HSE06 on r2SCAN geometries gives an In atom (bonded to 6 O at 2.12 to 2.27 Å) in amorphous InGaZnO4 (melt-quench model no. 8, without defects) (remark: such values missed their lab check, which had only other elements; a learned potential made the glass) a ¹¹⁵In nuclear quadrupole coupling constant (C_Q) of -177 MHz.